DFT results

zinc replacing one titanium atom 1.3 Å below the silicon-terminated (021) face of C49-TiSi2, axes a < c < b, Zn relaxes off the site | BEEF-vdW on rescaled rev-vdW-DF2 geometries (remark: the same calculation in rev-vdW-DF2 missed its lab check on pure metals; the real surface would probably be partly covered by its own adatoms) | substitution energy (Zn taken from solid Zn, Ti returned to solid Ti) 2.38 eV
substitutional Rh impurity at a lattice site 0.3 Å beneath the (10-11) surface of Ru | RPBE on rescaled rev-vdW-DF2 geometries (remark: the same calculation in rev-vdW-DF2 missed its lab check on pure metals) | substitution energy (Rh taken from solid Rh, Ru returned to solid Ru) -0.38 eV | segregation energy (from the like site 4.4 Å deep, negative if this site is favored) -0.36 eV